Simulation summary

Q: What does vdW-DF-cx give for vanadium replacing W in MoSe4W (P-6m2, hexagonal) (substitution level 1/4) (remark: doubtful: the moment doesn't fit the electron count, so bands are partly filled on this k-mesh)?
A: The cell spin magnetic moment is 0.623 Bohr magnetons and the highest spin magnetic moment among all atomic sites is 0.319 Bohr magnetons.

Q: What does DFT (LDA) give for Ge substituting for Ga in GaAlS3 (C2/m) (16.7% Ge) (remark: doubtful)?
A: The cell spin magnetic moment is 0.500 Bohr magnetons and the highest spin magnetic moment among all atomic sites is 0.099 Bohr magnetons.

Task: estimate the DFT (r2SCAN) result for neutral Vac_In (next to 1 In and 3 S) in a sheet of In2SSe (36-site supercell).
Answer: cell spin magnetic moment 1 Bohr magnetons and highest spin magnetic moment among all atomic sites 0.120 Bohr magnetons

Q: What does SCAN give for N substituting for O (next to 2 Mg and 4 Zn) in Mg2ZnO3 (I4/mmm) (under +0.75% of biaxial strain in the (001) plane, 6.67% N) (remark: doubtful)?
A: The cell spin magnetic moment is 1 Bohr magnetons.